Calculated properties

formula; space group; method; shear modulus [GPa]; Young's modulus [GPa]; experiment
La₂Co₃NiB₄; C222, #21; r2SCAN meta-GGA; 86; 216; -
WMoRe4C4; P-6m2; r2SCAN meta-GGA; 276; 675; -
CaCO3; P212121; r2SCAN meta-GGA; 54; 139; CaCO3 (calcite, R-3c): shear modulus 30.7 GPa, Young's modulus 84.3 GPa
SrI2; Pbca; r2SCAN meta-GGA; 9; 24; -